Computed values

* α-cristobalite SiO2(101) with 4.9 single silanols per nm², C atom (in C9H23Al2O2; bonded to 3 H and C; one of 4 alike) of the adsorbed product of the step O-SiMe3* + [AlMe2(OiPr)]2 → O-Al2Me3(OiPr)2* + SiMe4 (earlier: SiMe3(NMe2) binds at O-H and loses NMe2 as HNMe2), coverage 0.61 per nm²: r²SCAN+rVV10 (remark: the product may have lower forms) r(C-H) 1.09 Å, length of the C–C bond 1.51 Å, height along the surface normal, measured from the adsorbate-free slab's topmost heavy atom 1.9 Å
* Ru(0001), with a full layer of H in fcc hollows, C atom (in C2H5O; bonded to 3 H and C) of reacted MeCHO (turned into C2H5O (with H from the slab, on Ru)), coverage 0.99 per nm²: r²SCAN+rVV10 (remark: other products may be lower) r(C-H) 1.09 Å, length of the C–C bond 1.51 Å, height along the surface normal, measured from the adsorbate-free slab's topmost heavy atom 3.6 Å
* Cl-terminated Si(100)-(2×1) (one Cl per dimer atom), C atom (in C7H6O; bonded to H, O and C, and to Si of the surface) of reacted benzaldehyde (inserted into a surface Si-Si bond), at a coverage of 0.85/nm²: r²SCAN+rVV10 (remark: other products may be lower) r(C-H) 1.10 Å, r(C-O) 1.44 Å, length of the C–C bond 1.50 Å, C–Si(surf) bond length 1.90 Å, height along the surface normal, measured from the adsorbate-free slab's topmost heavy atom -0.5 Å
* β-Si3N4(0001) (6.0 NH2/nm², 6.0 NH/nm²), C atom (bonded to 3 H and C; one of 8 alike) of intact adsorbed Ti(OiPr)4, at a coverage of 0.67/nm²: r²SCAN+rVV10 r(C-H) 1.09 Å, length of the C–C bond 1.52 Å, height along the surface normal, measured from the adsorbate-free slab's topmost heavy atom 5.7 Å
* surface-hydroxylated m-HfO2(-111) (2.3 OH_t and 2.3 OH_br per nm²), C atom (in C9H17HfN2O3; bonded to 3 H and N; one of 4 alike) of the adsorbed product of the step O-Hf(C5H5)(NMe2)2* + O3 → O-Hf(NMe2)2(C5H5O3)* (earlier: HfCp(NMe2)3 binds at O-H and loses NMe2 as HNMe2), at a coverage of 0.76/nm²: r²SCAN+rVV10 (remark: the product may have lower forms) r(C-H) 1.09 Å, r(C-N) 1.48 Å, height along the surface normal, measured from the adsorbate-free slab's topmost heavy atom 1.2 Å
* gaseous butane, C atom (bonded to 3 H and C; one of 2 alike), free molecule: r²SCAN+rVV10 r(C-H) 1.09 Å, length of the C–C bond 1.52 Å
* clean Ir(111) surface, C atom (bonded to H, 2 C and Co; one of 5 alike) of intact adsorbed CoCp(CO)2, at a coverage of 0.98/nm²: r²SCAN+rVV10 (remark: partly dissociated, with a bond stretched by over 18%; at best metastable, as a reacted form is lower) r(C-H) 1.08 Å, length of the C–C bond 1.42 Å, r(C-Co) 2.05 Å, height along the surface normal, measured from the adsorbate-free slab's topmost heavy atom 3.9 Å
* gaseous toluene, C atom (bonded to 3 H and C), free molecule: r²SCAN+rVV10 r(C-H) 1.09 Å, length of the C–C bond 1.50 Å
* gaseous diethyltellurium (TeEt2), C atom (bonded to 2 H, C and Te; one of 2 alike), isolated molecule: r²SCAN+rVV10 r(C-H) 1.09 Å, length of the C–C bond 1.52 Å, r(C-Te) 2.16 Å
* clean TiN(100) surface, C atom (in C8H10O2Ru; bonded to 2 H, C and Ru; one of 2 alike) of the adsorbed product of the step Ru(dmbd)(CO)3 → Ru(dmbd)(CO)2* + CO* (dmbd = 2,3-dimethylbutadiene), at a coverage of 0.86/nm²: r²SCAN+rVV10 (remark: the product may have lower forms) r(C-H) 1.08 Å, length of the C–C bond 1.42 Å, r(C-Ru) 2.28 Å, height along the surface normal, measured from the adsorbate-free slab's topmost heavy atom 5.0 Å
* bare RuAl(110), C atom (bonded to H and 2 C, and to Ru of the surface; one of 2 alike) of intact adsorbed (benzene)(1,3-cyclohexadiene)ruthenium, coverage 1.00 per nm²: r²SCAN+rVV10 (remark: partly dissociated, with a bond stretched by over 18%; at best metastable, as a reacted form is lower) r(C-H) 1.08 Å, shortest C–C bond length 1.43 Å, longest C-C bond distance 1.44 Å, C–Ru(surf) bond length 2.22 Å, height along the surface normal, measured from the adsorbate-free slab's topmost heavy atom 2.4 Å
* pristine CoSi2(111) terminated by a complete Si–Co–Si triple layer, C atom (bonded to H and 2 C, and to Si and Co of the surface) of intact adsorbed MgCp2, at a coverage of 0.91/nm²: r²SCAN+rVV10 (remark: partly dissociated, with a bond stretched by over 18%) r(C-H) 1.18 Å, length of the C–C bond 1.47 Å, C–Si(surf) bond length 2.08 Å, C–Co(surf) bond length 2.20 Å, height along the surface normal, measured from the adsorbate-free slab's topmost heavy atom 1.6 Å
* clean W(110) surface, C atom (bonded to 2 H and 2 C; C-C 1.52 Å; one of 3 alike) of intact adsorbed HexSH, at a coverage of 0.88/nm²: r²SCAN+rVV10 (remark: at best metastable, as a reacted form is lower) r(C-H) 1.10 Å, height along the surface normal, measured from the adsorbate-free slab's topmost heavy atom 3.9 Å
* Mo(110)-(2×1) with 0.5 ML of O in threefold hollow sites, C atom (bonded to H, N and C; one of 2 alike) of intact adsorbed pyridine, at a coverage of 0.89/nm²: r²SCAN+rVV10 r(C-H) 1.09 Å, r(C-N) 1.35 Å, length of the C–C bond 1.38 Å, height along the surface normal, measured from the adsorbate-free slab's topmost heavy atom 1.6 Å
* OH-terminated m-ZrO2(-111) (4.5 bridging OH nm⁻²), C atom (bonded to H and 2 C; one of 5 alike) of intact adsorbed aniline, at a coverage of 0.75/nm²: r²SCAN+rVV10 (remark: a bond of the surface opens) r(C-H) 1.08 Å, shortest C–C bond length 1.39 Å, longest C-C bond distance 1.40 Å, height along the surface normal, measured from the adsorbate-free slab's topmost heavy atom 1.8 Å
* bare, unpassivated (0001) surface of the α polymorph of Al2O3, C atom (bonded to H and 2 C; one of 5 alike) of intact adsorbed aniline, at a coverage of 0.73/nm²: r²SCAN+rVV10 r(C-H) 1.09 Å, length of the C–C bond 1.40 Å, height along the surface normal, measured from the adsorbate-free slab's topmost heavy atom 2.6 Å
* gaseous aniline, C atom (bonded to H and 2 C; C-C 1.39 to 1.40 Å; one of 2 alike), free molecule: r²SCAN+rVV10 r(C-H) 1.08 Å
* 4H-SiC(0001), with one OH on each top Si atom, C atom (in C3H9Si; bonded to 3 H and Si; one of 3 alike) of the adsorbed product of the step O-H* + SiMe3(NMe2) → O-SiMe3* + HNMe2, coverage 1.02 per nm²: r²SCAN+rVV10 (remark: an idealized termination; the product may have lower forms) r(C-H) 1.09 Å, r(C-Si) 1.87 Å, height along the surface normal, measured from the adsorbate-free slab's topmost heavy atom 2.5 Å
* gaseous tris(acetylacetonato)aluminium (Al(acac)3), C atom (bonded to 3 H and C; one of 6 alike), free molecule: r²SCAN+rVV10 r(C-H) 1.09 Å, length of the C–C bond 1.50 Å
* bare C54-TiSi2(001), C atom (in C5H5Co; bonded to H, 2 C and Co; one of 5 alike) of reacted CoCp(CO)2 (split into C5H5Co (on Si and Ti), CO (on Ti) and CO (on Si and Ti)), coverage 0.64 per nm²: r²SCAN+rVV10 (remark: the thin slab distorts; the surface is metastable, as it has a lower form; other products may be lower) r(C-H) 1.08 Å, shortest C–C bond length 1.42 Å, longest C-C bond distance 1.43 Å, r(C-Co) 2.08 Å, height along the surface normal, measured from the adsorbate-free slab's topmost heavy atom 3.1 Å
* clean NiAl(110) surface, C atom (bonded to H and 2 C, and to Ni of the surface) of intact adsorbed MgCp2, at a coverage of 1.08/nm²: r²SCAN+rVV10 (remark: partly dissociated, with a bond stretched by over 18%) r(C-H) 1.09 Å, shortest C–C bond length 1.43 Å, longest C-C bond distance 1.45 Å, C–Ni(surf) bond length 2.13 Å, height along the surface normal, measured from the adsorbate-free slab's topmost heavy atom 2.1 Å